compound  system  method  remark  result
pristine Ge(100) with tilted dimers in a p(2×2) arrangement  Si3H8 adsorbed, 1.28 nm² cell  transition-state theory on r²SCAN+rVV10  -  Arrhenius Ea for molecular desorption at 250 °C 0.72 eV; log10 of the pre-exponential for desorption of the adsorbed molecule without reaction, in s⁻¹, at 250 °C 18.3; log10[k_des,mol (s⁻¹)] at 150 °C 9.7; log10[k_des,mol (s⁻¹)] at 250 °C 11.4; log10[k_des,mol (s⁻¹)] at 350 °C 12.5
bare Ru(0001)  bis(ethylcyclopentadienyl)ruthenium adsorbed on a full inhibitor layer of (dimethylamino)dimethyl(octyl)silane (bound by SiMe2(nOct)(NMe2) → SiC12H28N* + ½ H2; 1.9 per nm²), less one molecule per cell,, 1.57 nm² cell  transition-state theory on r²SCAN+rVV10  not checked against measurements; the reference layer relaxed to a lower form; with estimated vibrations  Arrhenius Ea for molecular desorption at 250 °C 1.25 eV; log10 of the pre-exponential for desorption of the adsorbed molecule without reaction, in s⁻¹, at 250 °C 18.2; log10[k_des,mol (s⁻¹)] at 150 °C 3.3; log10[k_des,mol (s⁻¹)] at 250 °C 6.2; log10[k_des,mol (s⁻¹)] at 350 °C 8.1
amorphous InGaZnO4 with 6.9 OH per nm²  reaction O-H* + Ru(tmm)(CO)3 → O-Ru(CO)3(tmm·H)* (Ru(tmm)(CO)3 = tricarbonyl(trimethylenemethane)ruthenium) at a full inhibitor layer of aniline (bound by aniline + OH* → C6H6N* + H2O; 4.3 per nm²), less one molecule per cell,, 1.16 nm² cell, gas at 10 Pa  transition-state theory on r²SCAN+rVV10  not checked against measurements; one patch of a glass that a learned potential made; other bonds change too; the slab has a lower form; with estimated vibrations  log10 of the back-reaction rate constant in s⁻¹ at 250 °C 2.6
amorphous SiO2 with 4.1×10¹⁴ OH/cm²  reaction O-H* + Ru(tmm)(CO)3 → O-Ru(CO)3(tmm·H)* (Ru(tmm)(CO)3 = tricarbonyl(trimethylenemethane)ruthenium) at a full inhibitor layer of benzoic acid (bound by PhCOOH + OH* → C7H5O2* + H2O; 3.4 per nm²), less one molecule per cell,, 1.45 nm² cell  HSE06-D3(BJ)//r²SCAN+rVV10  not checked against measurements; one patch of a glass that a learned potential made; the slab has a lower form  ETS relative to the separated reactants 1.29 eV; transition-state energy relative to the adsorbed state 2.16 eV; change in transition-state energy due to the inhibitor (inhibited − uninhibited, most favorable site on each) 1.17 eV; ΔE_rxn (separated reactants → adsorbed products) 0.70 eV
hydroxylated monoclinic ZrO2(-111), with 4.5 bridging OH per nm²  reaction Zr(NMe2)4 → Zr(NMe2)3* + NMe2* (Zr(NMe2)4 = tetrakis(dimethylamido)zirconium) at a full inhibitor layer of aniline (bound by aniline + OH* → C6H6N* + H2O; 2.3 per nm²), less one molecule per cell,, 1.33 nm² cell  ωB97M-V//r²SCAN+rVV10  not checked against measurements; other bonds change too  ΔE_rxn (separated reactants → adsorbed products) -2.74 eV
non-crystalline HfO2 with an areal fluorine density of 6.7 atoms nm⁻²  tricarbonyl(trimethylenemethane)ruthenium adsorbed, 1.19 nm² cell, gas at 10 Pa  transition-state theory on rev-vdW-DF2//r²SCAN+rVV10  not checked against measurements; one patch of a glass that a learned potential made; the slab has a lower form  log10 of the equilibrium fractional coverage by the intact molecule at 250 °C, ignoring reactions -6.9
bare (100) face of TiN  bis(ethylcyclopentadienyl)ruthenium adsorbed on a full inhibitor layer of iodoethane (bound by EtI → C2H5* + I*; 1.7 per nm²), less one molecule per cell,, 1.78 nm² cell  optB88-vdW//r²SCAN+rVV10  not checked against measurements  molecular adsorption energy, E(surface + molecule) − E(surface) − E(molecule) -1.62 eV
0.50 ML O/W(110) in the (2×1) phase (3-fold hollow sites)  reaction C4H9S* → C4H9* + S* at a full inhibitor layer of butanethiol (bound by BuSH → C4H9S* + ½ H2; 5.3 per nm²), 1.70 nm² cell  transition-state theory on optB88-vdW//r²SCAN+rVV10  r2SCAN+rVV10 missed its lab check on layers' densities and losses; with estimated vibrations  log10 of the forward rate coefficient in s⁻¹ at 250 °C 5.2
Si0.5Ge0.5(100), with OH on each dimer's Si and H on its Ge, on alternate sides of the row  reaction Ru(EtCp)2 → Ru(EtCp)* + EtCp* (with further changes of bonds, opening one of the surface's Si-Ge bonds; Ru(EtCp)2 = bis(ethylcyclopentadienyl)ruthenium), 1.22 nm² cell, gas at 10 Pa  transition-state theory on rev-vdW-DF2//r²SCAN+rVV10  this method missed its lab check on sticking probabilities; a higher saddle may lie on the way; one random arrangement of the alloy; with estimated vibrations  lg(k/s⁻¹) for the reaction starting from the adsorbed state, 250 °C -18.8
2×1 reconstruction of Si(100) with one NH2 and one H coadsorbed on each dimer and NH2 at the same end of every dimer in a row  reaction [C4H9S]* + HfCl4 → Cl* + [C4H9S]HfCl3 at a full inhibitor layer of butanethiol (bound by BuSH + NH2* → C4H9S* + NH3; 3.4 per nm²), 1.18 nm² cell  r²SCAN+rVV10  an unconfirmed saddle  length of the reacting Hf–S bond in the transition-state structure 2.52 Å; length of the reacting Cl–Si bond in the transition-state structure 2.24 Å; length of the reacting Hf–Cl bond in the transition-state structure 2.63 Å; length of the reacting S–Si bond in the transition-state structure 3.12 Å
clean c-TaN(100), distorted  reaction MoO2Cl2 → MoOCl2* + O* at a full inhibitor layer of pyridine (bound by pyridine → C5H4N* + ½ H2; 5.2 per nm²), 1.54 nm² cell, gas at 10 Pa  transition-state theory on optB88-vdW//r²SCAN+rVV10  not checked against measurements; the adsorbed precursor is ionized, so this holds only at about one per cell; the ideal slab's distortion is peculiar to this cell; the product can fall back, so it assumes a further step that takes 1 s; the reference layer relaxed to a lower form; with estimated vibrations  log10 of the net rate per site in s⁻¹ at 250 °C, for this reaction in the absence of competing ones -9.1; log10 of the net rate per site in s⁻¹ at 400 °C, for this reaction in the absence of competing ones -9.2; log10 of the net rate per site in s⁻¹ at 550 °C, for this reaction in the absence of competing ones -10.2
clean (111) surface of copper  tricarbonyl(1,3-cyclohexadiene)ruthenium adsorbed on a full inhibitor layer of acetylacetone (enol) (bound by Hacac → C5H7O2* + ½ H2; 2.7 per nm²), less one molecule per cell,, 1.48 nm² cell, gas at 10 Pa  transition-state theory on rev-vdW-DF2//r²SCAN+rVV10  not checked against measurements; the inhibitors move aside, over an unknown barrier; with estimated vibrations  log10 of the equilibrium fractional coverage by the intact molecule at 250 °C, ignoring reactions -5.6